## a shorted capacitor of polar (Pca21) Hf0.5Zr0.5O2 (001) between Mo(110) electrodes, 8 cation planes thick, ordered alloy, bcc Mo strained to fit the film, abrupt single-domain model, polarization counted from cubic fluorite, with W in place of all the outermost cations and 1 O added for each outermost cation at its top interface, polarized toward the top interface, planes counted from the interface that the polarization points away from
r2SCAN+rVV10 results
remark: not checked against measurements
density of states at the Fermi level in cation plane 1: 0.090 per eV per cation
density of states at the Fermi level in cation plane 2: 0.0053 per eV per cation
density of states at the Fermi level in cation plane 3: 0.00027 per eV per cation
density of states at the Fermi level in cation plane 4: 3.5e-05 per eV per cation
density of states at the Fermi level in cation plane 5: 0.00020 per eV per cation
density of states at the Fermi level in cation plane 6: 0.0024 per eV per cation